VCo4Ga5 (P4/mmm, #123) by DFT (r2SCAN) -> electron occupation of the 4p subshell per gallium atom 2.4, EF-referenced center of mass of the occupied Ga 4p partial DOS -4.57 eV
ZnGa4Al (C2/c) by DFT (r2SCAN) -> electron occupation of the 3d subshell per zinc atom 9.9, EF-referenced center of mass of the occupied Zn 3d partial DOS -7.78 eV, electron occupation of the 4s subshell per gallium atom 1.2, EF-referenced center of mass of the occupied Ga 4s partial DOS -5.82 eV, electron occupation of the 4p subshell per gallium atom 2.1, EF-referenced center of mass of the occupied Ga 4p partial DOS -3.96 eV
MgPd8Cu2 (C2/m) by DFT (r2SCAN) -> electron occupation of the 4d subshell per palladium atom 9.4, EF-referenced center of mass of the occupied Pd 4d partial DOS -2.52 eV, electron occupation of the 3d subshell per copper atom 9.8, EF-referenced center of mass of the occupied Cu 3d partial DOS -2.00 eV
Ga4Al2Bi (C2/m, #12) by DFT (r2SCAN) -> electron occupation of the 6s subshell per bismuth atom 1.8, EF-referenced center of mass of the occupied Bi 6s partial DOS -10.43 eV, electron occupation of the 6p subshell per bismuth atom 2.7, EF-referenced center of mass of the occupied Bi 6p partial DOS -3.09 eV
RbKPb2F6 (Amm2, #38) by DFT (r2SCAN) -> electron occupation of the 6p subshell per lead atom 0.7, normalized first moment of the occupied Pb 6p projected density of states about the VBM -3.58 eV, electron occupation of the 2p subshell per fluorine atom 5.7, normalized first moment of the occupied F 2p projected density of states about the VBM -3.09 eV
β-TeI (C2/m) by r2SCAN+rVV10 -> electron occupation of the 5s subshell per tellurium atom 1.9, normalized first moment of the occupied Te 5s projected density of states about the VBM -11.20 eV, electron occupation of the 5p subshell per tellurium atom 3.8, normalized first moment of the occupied Te 5p projected density of states about the VBM -3.08 eV, electron occupation of the 5p subshell per iodine atom 5.2, normalized first moment of the occupied I 5p projected density of states about the VBM -1.81 eV
Sc3SiN (Cmcm) by DFT (r2SCAN) -> electron occupation of the 3d subshell per scandium atom 1.8, EF-referenced center of mass of the occupied Sc 3d partial DOS -2.11 eV, electron occupation of the 3p subshell per silicon atom 3.3, EF-referenced center of mass of the occupied Si 3p partial DOS -2.53 eV, electron occupation of the 2p subshell per nitrogen atom 4.2, EF-referenced center of mass of the occupied N 2p partial DOS -4.09 eV
Ba2MgIn3 (Fmmm, #69) by DFT (r2SCAN) -> electron occupation of the 5p subshell per barium atom 6.0, EF-referenced center of mass of the occupied Ba 5p partial DOS -13.96 eV, electron occupation of the 5s subshell per indium atom 1.4, EF-referenced center of mass of the occupied In 5s partial DOS -5.39 eV, electron occupation of the 5p subshell per indium atom 2.8, EF-referenced center of mass of the occupied In 5p partial DOS -1.63 eV
CoSnF6 (R-3, #148) by r2SCAN+U -> electron occupation of the 3d subshell per cobalt atom 7.1, normalized first moment of the occupied Co 3d projected density of states about the VBM -2.00 eV, electron occupation of the 5s subshell per tin atom 0.5, normalized first moment of the occupied Sn 5s projected density of states about the VBM -7.91 eV, electron occupation of the 5p subshell per tin atom 0.6, normalized first moment of the occupied Sn 5p projected density of states about the VBM -5.39 eV
La3Co4Al2 (C2/m, #12) by DFT (r2SCAN) -> electron occupation of the 3p subshell per aluminum atom 2.4, EF-referenced center of mass of the occupied Al 3p partial DOS -2.37 eV
La5Ru2Sb (I4/mcm, #140) by DFT (r2SCAN) -> electron occupation of the 5s subshell per antimony atom 1.5, EF-referenced center of mass of the occupied Sb 5s partial DOS -9.43 eV, electron occupation of the 5p subshell per antimony atom 3.7, EF-referenced center of mass of the occupied Sb 5p partial DOS -2.71 eV
Hf10AgSb5 (I422) by DFT (r2SCAN) -> electron occupation of the 5p subshell per antimony atom 3.5, EF-referenced center of mass of the occupied Sb 5p partial DOS -4.15 eV
La3Ru2 (R-3c, #167) by DFT (r2SCAN) -> electron occupation of the 5d subshell per lanthanum atom 2.1, EF-referenced center of mass of the occupied La 5d partial DOS -1.66 eV, electron occupation of the 4f subshell per lanthanum atom 0.2, EF-referenced center of mass of the occupied La 4f partial DOS -1.32 eV, electron occupation of the 4d subshell per ruthenium atom 7.5, EF-referenced center of mass of the occupied Ru 4d partial DOS -1.58 eV
RbSr3Br7 (C2/m) by r2SCAN+rVV10 -> electron occupation of the 4p subshell per rubidium atom 6.0, normalized first moment of the occupied Rb 4p projected density of states about the VBM -9.54 eV, electron occupation of the 4p subshell per bromine atom 5.8, normalized first moment of the occupied Br 4p projected density of states about the VBM -1.36 eV
sodium scandium diphosphate (P2_1/c, #14) by DFT (r2SCAN) -> electron occupation of the 3d subshell per scandium atom 1.1, normalized first moment of the occupied Sc 3d projected density of states about the VBM -3.37 eV, electron occupation of the 3p subshell per phosphorus atom 1.1, normalized first moment of the occupied P 3p projected density of states about the VBM -5.04 eV, electron occupation of the 2p subshell per oxygen atom 5.0, normalized first moment of the occupied O 2p projected density of states about the VBM -2.64 eV
KSb4F13 (I4/m, #87) by r2SCAN+rVV10 -> electron occupation of the 3p subshell per potassium atom 6.0, normalized first moment of the occupied K 3p projected density of states about the VBM -9.84 eV, electron occupation of the 5s subshell per antimony atom 1.7, normalized first moment of the occupied Sb 5s projected density of states about the VBM -4.69 eV, electron occupation of the 5p subshell per antimony atom 1.2, normalized first moment of the occupied Sb 5p projected density of states about the VBM -3.26 eV